Simulation summary

* initially bare amorphous InGaZnO4, after replacing 7.7 O per nm² by 2 Cl each, reaction O(surface) + 2 HCl(g) → 2 Cl(surface) + H2O(g), 1.16 nm² cell: RPBE//r2SCAN+rVV10 (remark: not checked against measurements; a rebuilt layer, which a real surface needn't reach; one patch of a glass that a learned potential made) avg. reaction energy, initial coverage 6.0 nm⁻², final coverage as stated -0.79 eV
* clean monoclinic ZrO$_2$(001), ordered monolayer of the carboxylic acid C7H6O2 (R-COOH → RCOO* + H*, R = phenyl, H* on a surface anion): BEEF-vdW on rev-vdW-DF2 geometries (remark: this kind of calculation missed its lab check; at one density or more, includes a rearrangement of the surface) surface density that minimises the energy per molecule, of the two values 2.48 and 3.73 2.48 molecules/nm²
* amorphous indium-gallium oxide (2:1 In:Ga), In atom (bonded to 6 O at 2.08 to 2.41 Å), quenched structure 8, no defects: r2SCAN with semicore states (remark: such values missed their lab check, which had only other elements; a learned potential made the glass) ¹¹⁵In quadrupolar coupling constant C_Q 329 MHz
* an extra Ti atom in organosilicate glass (SiCOH) with one methyl group to each Si, charge 0, mean over cells' lowest sites: DFT (r2SCAN) (remark: not checked against measurements; the glass is a bond-switching model) dissolution energy relative to bulk Ti 1.79 eV, solution energy referenced to the isolated Ti atom -2.86 eV
* the reaction SiH2N(CH3)2* → SiHN(CH3)2* + H* on Co/Si-terminated CoSi2(110): harmonic transition-state theory on RPBE//rev-vdW-DF2 log10 of the reverse reaction rate per site in s⁻¹ at unit coverages and 300 °C 8.6
* Mn adatom on clean wz-ZnO(10$\bar{1}$0), single-adatom limit: r2SCAN+rVV10 (remark: this method missed its lab check on barriers; the search for paths was incomplete; the adatom is metastable, as it's lower once it enters or rearranges the surface) ΔE$_{hop}$, easy direction 0.139 eV, E$_a$ for hopping along the second-fastest diffusion direction 1.496 eV
* cubic carbon (space group Fd$\bar{3}$m, cubic), interstitial H at the perfect 60° dislocation, Burgers vector 1/2⟨110⟩, line along ⟨110⟩, glide plane (111), core structure: glide set, with a 5/7 ring and its core atoms paired along the line, one defect per 10.1 Å of line: dielectric-dependent r2SCAN hybrid on r2SCAN geometries (remark: the same calculation in r2SCAN missed its lab check in Si) dislocation binding energy of the defect with charge 0, positive if attractive 4.21 eV
* dimer-reconstructed Si(100)-(2×1) surface with each dimer atom capped by one Br, etch step (*Si)2(*SiBr)SiBr + H(g) → (*Si)(*SiBr)SiHBr + *Si• (H• breaking the Si-Si back bond), simulation cell with a 1.18 nm² cross-section parallel to the surface: transition-state theory on rev-vdW-DF2//r2SCAN+rVV10 (remark: r2SCAN+rVV10 missed its lab check on barriers; semilocal DFT tends to lower or remove radicals' barriers; the saddle may be that of another motion) log10 of the reaction rate per free site (s⁻¹) from the gas at 1 Torr and 25 °C 5.7, log10 of the reaction rate per free site (s⁻¹) from the gas at 1 Torr and 250 °C 5.5, log10 of the reaction rate per free site (s⁻¹) from the gas at 1 Torr and 600 °C 5.4
* a-In–Ga–Zn–O with cation ratio In:Ga:Zn = 3:1:1, O atom (bonded to 1 In, 1 Ga and 1 Zn at 1.88 to 2.10 Å), quenched structure 8, no defects: r2SCAN with semicore states (remark: such values missed their lab check; a learned potential made the glass) ¹⁷O quadrupolar coupling constant C_Q 3.34 MHz
* amorphous gallium-zinc oxide (1:1 Ga:Zn), O atom (neighbours Ga at 1.85 Å (which has 4 O), Ga at 2.00 Å (6 O), Zn at 2.04 Å (4 O), Zn at 2.18 Å (3 O); 2.87 Å from the defect) at an O vacancy (charge 0; the missing O was bonded to 1 Ga and 2 Zn; nearest metals Zn at 1.4 Å, Ga at 1.7 Å, Zn at 1.9 Å, Ga at 3.1 Å and Ga at 3.4 Å), broadening width 1 eV, energies corrected to reproduce the experimental peak in ZnO: r2SCAN with a full core hole (remark: such values missed their lab check; a learned potential made the glass) photon energy at which the O K-edge absorption cross section first reaches 0.25 Mb 532.59 eV, normalized first moment of the O K-edge XAS spectrum over 528–548 eV 538.53 eV, position of the 1st of 2 absorption peaks at the O K edge 534.9 eV, O K-edge absorption peak energy (2nd of 2 peaks) 540.3 eV
* an O vacancy with added H near the interface of amorphous HfO2 on amorphous SiO2, 5.5 Å into the amorphous SiO2 from interface 1: HISS (remark: one site in one model; the passivant doesn't stay bonded at the defect; the same calculation in HSE06 missed its lab check) trap energy E$_T$ − E$_V$ for the +3/+1 transition, with respect to the a-HfO$_2$ valence band 1.15 eV
* ordered Hf$_{0.5}$Zr$_{0.5}$O$_2$ (space group Pc, monoclinic), (C$_{O}$ + N$_{O}$) complex, polar orthorhombic phase, Hf and Zr in alternate (001) planes, charge 0, spin 1/2, on the O site with 2 Hf and 2 Zr at a mean 2.19 Å and the O site with 2 Hf and 2 Zr at a mean 2.19 Å, about C1 symmetry, nucleus: O with 2 Zr at 2.03 to 2.18 Å and 1 Hf at 2.10 Å, 2.73 Å from the atom with the most spin: PBEsol on HSE06 geometries a$_{iso}$(¹⁷O) -6.34 MHz, ¹⁷O anisotropic hfi parameter (A∥ − a)/2 -4.07 MHz, ¹⁷O nuclear quadrupole coupling e²Qq/h 1.14 MHz, net spin within the atom's Voronoi cell 0.032 electrons